HISS run on LiBC (P63/mmc) finished: theoretical band gap by HISS = 1.94 eV, theoretical excess of the least direct gap over the band gap by HISS = 0.34 eV
HISS run on CuAu-ordered GaAlN2 (P-4m2) finished: theoretical band gap by HISS = 5.08 eV, theoretical excess of the least direct gap over the band gap by HISS = 0.00 eV
HISS run on stannite-type CuZn2GaSe4 finished: theoretical band gap by HISS = 2.27 eV, theoretical excess of the least direct gap over the band gap by HISS = 0.00 eV
HISS run on ZnAl2SiN4 (I-4) finished: theoretical band gap by HISS = 5.42 eV, theoretical excess of the least direct gap over the band gap by HISS = 0.17 eV